DFT results

## Y₅RhAu₄ in P4/mmm, No. 123, (101) slab, 10.3-Å-thick slab
DFT (r2SCAN) results
workfunction: 3.59 eV